DFT results

1. Al₂O₃ (amorphous, 7.2 surface F per nm²), tricarbonyl(trimethylenemethane)ruthenium adsorbed, cell footprint 1.11 nm², gas pressure set to 10 Pa: transition-state theory on rev-vdW-DF2//r²SCAN+rVV10 (remark: not checked against measurements; one patch of a glass that a learned potential made; the slab has a lower form) common logarithm of the fraction of sites occupied by the intact molecule at equilibrium at 250 °C, disregarding reactions -5.4